Simulation summary

formula & space group & functional & result \\
\hline
AlCuGeSe$_{4}$ & I$\bar{4}$ & DFT-r2SCAN & shortest Ge–Se bond length 2.39 angstrom; shortest Al–Se bond length 2.41 angstrom; shortest Cu–Se bond length 2.43 angstrom \\
huntite-type NdGa$_{3}$B$_{4}$O$_{12}$ & - & DFT-r2SCAN & shortest B–O bond length 1.36 angstrom; shortest Ga–O bond length 1.92 angstrom; shortest Nd–O bond length 2.39 angstrom \\